Calculated properties

Calculations on NaAgSb2 (space group P212121) with phonons at Γ and the response to a field (r2SCAN) yield a static dielectric constant ε$_{s}$ (AMSET input) of 21.3 and a polar phonon effective energy ħω_eff of 11 meV.
With phonons at Γ and the response to a field (r2SCAN+rVV10), we obtain for As$_{2}$Te$_{2}$Se (space group P2$_{1}$/c) (temperature: 600, bands: hse06, carriers: electrons, doping: 19) a static dielectric constant ε$_{s}$ (AMSET input) of 16.9 and a polar phonon effective energy ħω_eff of 11 meV.
With phonons at Γ and the response to a field (r2SCAN), we obtain for Ti$_{2}$HgCu$_{6}$Se$_{8}$ (space group P$\bar{4}$m2) (temperature: 300, bands: hse06, carriers: electrons, doping: 19) a static dielectric constant ε$_{s}$ (AMSET input) of 10.9 and a polar phonon effective energy ħω_eff of 14 meV.
With phonons at Γ and the response to a field (r2SCAN+rVV10), we obtain for BiTlS$_{2}$ (space group R$\bar{3}$m) (temperature: 600, bands: hse06, carriers: electrons, doping: 19) a static dielectric constant ε$_{s}$ (AMSET input) of 85.1 and a polar phonon effective energy ħω_eff of 26 meV.
With phonons at Γ and the response to a field (r2SCAN), we obtain for TaAu$_{2}$CuTe$_{4}$ (space group P$\bar{4}$2m) (temperature: 600, bands: hse06, carriers: holes, doping: 19) a static dielectric constant ε$_{s}$ (AMSET input) of 9.7 and a polar phonon effective energy ħω_eff of 11 meV.
Calculations on Pb$_{2}$TeSe (space group R$\bar{3}$m) (temperature: 900, bands: hse06, carriers: electrons, doping: 19) with phonons at Γ and the response to a field (r2SCAN+rVV10) yield a static dielectric constant ε$_{s}$ (AMSET input) of 243.9 and a polar phonon effective energy ħω_eff of 17 meV.
Calculations on Cd$_{3}$MgSb$_{4}$ (space group Pc) (temperature: 600, bands: hse06, carriers: holes, doping: 19) with phonons at Γ and the response to a field (r2SCAN+rVV10) yield a static dielectric constant ε$_{s}$ (AMSET input) of 25.5 and a polar phonon effective energy ħω_eff of 12 meV.
Calculations on Sn$_{3}$NaP$_{3}$ (space group Pmc2$_{1}$) (temperature: 300, bands: hse06, carriers: holes, doping: 19) with phonons at Γ and the response to a field (r2SCAN) yield a static dielectric constant ε$_{s}$ (AMSET input) of 12.4 and a polar phonon effective energy ħω_eff of 26 meV.